Compound; Symmetry; System; Theory; Remark; Energy of substitution [eV]
trigonal GeS3Se3Sn2; P3m1, #156; Cl_Se (site 2 of 3), substituted fraction x = 1/12; SCAN+rVV10; doubtful: the cell isn't fully relaxed; -1.20